Simulation summary

pristine Pt(111), one impact of a neutral 6.8 eV Xe atom, incident at 45° from the normal, on a line that passes 1.08 Å from Pt at the top and 1.87 Å from Pt at the top, slab at 0 K, depths below the host's highest atom, negative above it by r2SCAN molecular dynamics (remark: one trajectory, not a mean) => projectile nearest-neighbour distance after 129.6 fs 2.23 Å, projectile nearest-neighbour distance after 135.6 fs 2.25 Å, projectile nearest-neighbour distance after 193.4 fs 3.11 Å, projectile nearest-neighbour distance after 247.1 fs 3.48 Å, projectile nearest-neighbour distance after 273.9 fs 3.80 Å, projectile nearest-neighbour distance after 327.8 fs 4.70 Å
In1 Ir1 Li2 (No. 216) by hybrid DFT (HSE06) (remark: not checked against measurements) => Sharvin conductance per unit area through the (001) plane 0.679 ×10¹⁵ S/m², Sharvin conductance per unit area through the (110) plane 0.649 ×10¹⁵ S/m², Sharvin conductance per unit area through the (111) plane 0.648 ×10¹⁵ S/m², average Sharvin conductance per unit area over all plane orientations 0.662 ×10¹⁵ S/m²